Computed values

The Zn_Al defect in AlNi5 (space group Cmmm, #65) (1 in 6) was studied in DFT (PBEsol), where its a-axis lattice constant equals 3.519 Å, its lattice parameter b equals 10.46 Å, its c lattice constant equals 3.488 Å, its mean dopant–neighbour distance over the 12 closest atoms equals 2.488 Å and its atomic volume change ΔΩ/Ω0 equals 0.003 %.

The Pb_Sn defect in Pd2SnSr5 (space group Fmmm, #69) (1 in 4) was studied in DFT (r2SCAN), where its a-axis lattice constant equals 11.79 Å, its lattice parameter b equals 11.79 Å, its c lattice constant equals 15.43 Å, its mean dopant–neighbour distance over the 10 closest atoms equals 3.626 Å and its atomic volume change ΔΩ/Ω0 equals 0.285 %.

Si5C2Sn3 (space group Cm) was studied in DFT (r2SCAN), where its a-axis lattice constant equals 13.66 Å, its lattice parameter b equals 3.290 Å and its c lattice constant equals 10.04 Å.

Within DFT (r2SCAN), the Ga_Hg defect in mercuric selenide (space group P42/mnm, #136) (1 in 16) is found to have an a-axis lattice constant of 7.515 Å, a c lattice constant of 4.387 Å, a mean dopant–neighbour distance over the 4 closest atoms of 2.461 Å and an atomic volume change ΔΩ/Ω0 of -0.640 %.

Within hybrid DFT (HSE06), the Cl_S defect in GaPSSe3 (space group P1, #1) (1 in 6) is found to have an a-axis lattice constant of 5.895 Å, a lattice parameter b of 5.877 Å, a c lattice constant of 6.254 Å, a mean dopant–neighbour distance over the 2 closest atoms of 2.591 Å and an atomic volume change ΔΩ/Ω0 of 1.911 %.

CoHfInNi (space group F-43m, #216) was studied in DFT (PBEsol), where its a-axis lattice constant equals 6.178 Å, its density equals 11.57 g/cm³, its nearest-neighbor distance averaged over all atoms equals 2.675 Å and its minimum nearest-neighbour distance equals 2.675 Å.

The Cu_Co defect (next to 5 Co, 2 Nb and 6 Ti) in Co6NbTi5 (space group C2/m, #12) (1 in 12) was studied in DFT (r2SCAN), where its a-axis lattice constant equals 7.687 Å, its lattice parameter b equals 11.77 Å, its c lattice constant equals 4.076 Å, its mean dopant–neighbour distance over the 13 closest atoms equals 2.700 Å and its atomic volume change ΔΩ/Ω0 equals 0.793 %.

Within DFT (r2SCAN), the Lu_Y defect (next to 3 As, 2 Bi and 1 Se) in As2BiSeY4 (space group P2/m, #10) (1 in 16) is found to have an a-axis lattice constant of 7.244 Å, a lattice parameter b of 4.182 Å, a c lattice constant of 7.305 Å, a mean dopant–neighbour distance over the 6 closest atoms of 2.936 Å and an atomic volume change ΔΩ/Ω0 of -0.433 %.

Within DFT (r2SCAN), the Ge_In defect (11-fold site) in Ag6In4Sr (space group P3, #143) (1 in 12) is found to have an a-axis lattice constant of 7.771 Å, a c lattice constant of 4.632 Å, a mean dopant–neighbour distance over the 11 closest atoms of 3.044 Å and an atomic volume change ΔΩ/Ω0 of -0.973 %.

AlNbO5Sr (space group C2/c, #15) was studied in hybrid DFT (HSE06), where its a-axis lattice constant equals 6.894 Å, its lattice parameter b equals 9.112 Å, its c lattice constant equals 7.438 Å, its density equals 4.500 g/cm³, its nearest-neighbor distance averaged over all atoms equals 1.898 Å and its lattice angle β of the conventional cell equals 114.8 °.

Within DFT (r2SCAN), CaInLaZn (space group F-43m, #216) is found to have an a-axis lattice constant of 7.646 Å.

Au4In2SbSn (space group Pmm2, #25) was studied in DFT (r2SCAN) (remark: doubtful: the k-mesh, or the interpolation on it, may be too coarse), where its a-axis lattice constant equals 3.991 Å, its lattice parameter b equals 4.084 Å and its c lattice constant equals 10.71 Å.